crystal  case  functional  remark  ΔE_sub of C relative to the most stable C state there [eV]  ΔE(C_i) relative to the most stable C state there [eV]
C diffusion along the coincidence interface of Mo(110) with TiN(001)  12:10 lattice match, 26.2° rotation, strains of -1.9% and -4.1% in TiN  GGA-PBEsol  the same calculation in r2SCAN missed its lab check; an idealized interface  1.86  0.00